Simulation summary

Calculations on RbBaInTe<sub>3</sub> in Cmcm, #63 with PBE yield a magnetization M of 0.00 Bohr magnetons per atom.
Calculations on Cs<sub>2</sub>CuZn<sub>2</sub>Se<sub>4</sub> in Ibam, #72 with r2SCAN+rVV10 yield a magnetization M of 0.00 Bohr magnetons per atom.